Simulation summary

- amorphous SiO₂ with 4.1 OH/nm², reaction O-[C5H15N2Si]* + MoO2Cl2 → O-MoOCl2(O[C5H15N2Si])* at a full inhibitor layer of tris(dimethylamino)(methyl)silane (bound by SiMe(NMe2)3 + H* → SiC5H15N2* + C2H7N; 1.4 per nm²), A = 1.45 nm², P = 10 Pa: transition-state theory on optB88-vdW//r2SCAN+rVV10 (remark: not checked against measurements; a higher saddle may lie on the way; an unconfirmed saddle; one patch of a glass that a learned potential made; other bonds change too; the product can fall back, so it assumes a further step that takes 1 s; the slab has a lower form; with estimated vibrations) lg(r_net / s⁻¹) per site, competing pathways excluded, T = 250 °C -4.4, lg(r_net / s⁻¹) per site, competing pathways excluded, T = 400 °C -6.7, lg(r_net / s⁻¹) per site, competing pathways excluded, T = 550 °C -8.1